First-principles data

* MoPd₄Pt₃ (space group Pmmn, orthorhombic): r²SCAN DOS at the Fermi level 0.88 per eV per atom